Q: What does r²SCAN+rVV10 give for one Ar atom in MgSiO3 (amorphous) (at one cell's bottleneck, in a ring of 3 Mg, 3 Si and 6 O atoms, centred 1.05 Å from the nearest atom of the undisturbed glass, closest contact Ar to Mg 2.29 Å, at the transition state) (remark: a learned potential made the glass; bonds of the glass change; a lower path may be missing)?
A: The ω_harm of the guest (highest mode, fixed host) is 340 cm⁻¹ and the 2nd highest harmonic vibrational wavenumber of the guest in the rigid glass is 230 cm⁻¹.

Task: estimate the r²SCAN+rVV10 result for one triplet O2 molecule in HfAl2O5 (amorphous) (at one cell's lowest site, centred 2.04 Å from the nearest atom of the undisturbed glass, closest contact O to O 2.21 Å, at rest) (remark: a learned potential made the glass; bonds of the glass change; the search can miss sites where the gas takes an electron or reacts; the gas is partly an ion, which semilocal DFT favours; some of the gas's spin passes to the glass).
Answer: ω_harm of the guest (highest mode, fixed host) 1410 cm⁻¹, 2nd highest harmonic vibrational wavenumber of the guest in the rigid glass 370 cm⁻¹, harmonic wavenumber ν̃ of the 3rd highest guest mode in a rigid glass matrix 310 cm⁻¹, 4th highest guest harmonic frequency in the frozen-host approximation 250 cm⁻¹, 5th highest guest harmonic frequency in the frozen-host approximation 240 cm⁻¹ and 6th highest guest harmonic frequency in the frozen-host approximation 180 cm⁻¹

Task: estimate the r²SCAN+rVV10 result for one CO2 molecule in As2Se3 (amorphous) (at one cell's lowest site, centred 2.54 Å from the nearest atom of the undisturbed glass, closest contact O to As 2.93 Å, at rest) (remark: a learned potential made the glass).
Answer: 7th highest guest harmonic frequency in the frozen-host approximation 100 cm⁻¹, 8th highest guest harmonic frequency in the frozen-host approximation 90 cm⁻¹ and 9th highest guest harmonic frequency in the frozen-host approximation 70 cm⁻¹

Q: What does r²SCAN+rVV10 give for one Ne atom in GeSe2 (amorphous) (at one cell's lowest site, centred 3.36 Å from the nearest atom of the undisturbed glass, closest contact Ne to Se 3.37 Å, at rest) (remark: a learned potential made the glass)?
A: The ω_harm of the guest (highest mode, fixed host) is 70 cm⁻¹, the 2nd highest harmonic vibrational wavenumber of the guest in the rigid glass is 50 cm⁻¹ and the harmonic wavenumber ν̃ of the 3rd highest guest mode in a rigid glass matrix is 40 cm⁻¹.

Q: What does r²SCAN+rVV10 give for one Xe atom in hydrogenated amorphous silicon, with 10% H (modelled as H12Si108) (at one cell's lowest site, centred 2.13 Å from the nearest atom of the undisturbed glass, closest contact Xe to H 2.62 Å, at rest) (remark: a learned potential made the glass)?
A: The ω_harm of the guest (highest mode, fixed host) is 110 cm⁻¹, the 2nd highest harmonic vibrational wavenumber of the guest in the rigid glass is 70 cm⁻¹ and the harmonic wavenumber ν̃ of the 3rd highest guest mode in a rigid glass matrix is 60 cm⁻¹.